Simulation summary

Q: What does DD-PBE0 on HSE06 geometries give for Ni on the Zr site (Ni_Zr) in monoclinic ZrO₂ (charge +1, spin 1/2, about C1 symmetry, nucleus: Zr with 7 O at 2.04 to 2.26 Å, 4.23 Å from the atom with the most spin) (remark: hardly checked against measurements for such a metal; a lower, rearranged state exists; the isotropic part is numerically unsure by about 3 MHz; the isotropic part lacks core polarization)?
A: The isotropic ⁹¹Zr hyperfine coupling a is -0.69 MHz.